Computed values

crystal & space group & theory & smallest eigenvalue of the plasma frequency tensor [eV] & plasma frequency anisotropy ω_p,mid/ω_p,max along the principal axes & solar absorptance α_s (flat surface) [%] & light transmittance τ_v of a layer of thickness 10 nm under daylight illumination [%] & plasmonic quality factor −ε_1/ε_2 at 633 nm & reflectivity at 633 nm [%] \\
\hline
LiCu3S8 & R-3 & DFT-r2SCAN & 3.44 & 1 & 54 & 86 & 0.00 & 18 \\